Calculated properties

crystal	case	method	remark	thermochemical threshold energy at 0 K [eV]
gas-phase EI fragmentation NiPr + e⁻ → [CH<sub>3</sub>CHN]⁺ (rearrangement ion) + CH<sub>3</sub> + 2e⁻	parent molecule: isopropylnitrene	PBE0-D3(BJ)//ωB97X-D3(BJ)	not checked against measurements	7.49
gas-phase dissociative electron attachment e⁻ + InMe2(SMe) → InMe(SMe) + CH3⁻	-	PBE0-D3(BJ)//ωB97X-D3(BJ)	not checked against measurements	2.63